DFT results

crystal; system; functional; result
WMoS₂Te₂; two-dimensional crystal, in-plane εxx = εyy = +2%; DFT-LDA; electron affinity 4.39 eV
NiAs-type TiS; -; LAK; calculated band gap 0.00 eV